## Ti2ZrPd4Ge2Si2 (space group Immm)
r2SCAN results
ΔH_f: -0.8 eV/atom

## Sc4Au3Cu (space group No. 123)
LDA results
ΔH_f: -0.7 eV/atom